First-principles data

Compound	Space group	System	Functional	Remark	200 K lattice thermal conductivity [W/(m K)]	400 K lattice thermal conductivity [W/(m K)]	600 K lattice thermal conductivity [W/(m K)]
3C-silicon carbide	F-43m, #216	substitutional Se impurity at the C site (Se_C), charge state +1, 1 unpaired electron, free-carrier scattering neglected, defect concentration 1 × 10²⁰ cm⁻³	HSE06 (partly with r2SCAN force constants) + T-matrix and Boltzmann transport	the same calculation in r2SCAN missed its lab check on dopants that give free carriers; the defect's scattering is probably a little low; leaves out scattering by the defect's spin or reorientation; may not be converged in the phonon mesh	306	176	127